Ni₂AlP (space group P2₁/c, monoclinic)
functional: HSE06
density of states within about 0.4 eV of the Fermi energy: 0.223 states/eV per atom

VRhSb(110) surface (space group F4̄3m, cubic), 4.2 Å film
functional: PBEsol
remark: doubtful: the gap is so narrow that the bands may be crossed or inverted
computed energy band gap: 0.06 eV